DFT results

We ran PET-OMAD-S (machine-learned potential) on MgSeO₄ in Pmn2₁ and found that its bulk modulus is 70 GPa.